{"formula": "SiO2 on polar 4H-SiC surfaces", "case": "C atom (bonded to 1 B at 1.66 Å and 3 Si at 1.88 to 1.98 Å; bonded to the added B; 1.3 Å into the 4H-SiC from the interface at the Si face (0001) of 4H-SiC) at a Si dangling bond (backed by three C) with B in place of the Si (charge 0; 1.2 Å into the 4H-SiC from the interface at the Si face (0001) of 4H-SiC) in a stack", "xc": "PBEsol ΔSCF on HSE06 geometries", "remark": "atoms' shifts narrowly missed their lab check; one small model of the interface", "C 1s XPS chemical shift from the mean binding energy in the defect-free 4H-SiC interior [eV]": 0.38, "C 1s core-level shift in the initial-state approximation, relative to the average for atoms inside the 4H-SiC in the absence of the defect [eV]": 0.36, "C 1s final-state shift with respect to the mean line in the interior of pristine 4H-SiC [eV]": 0.02}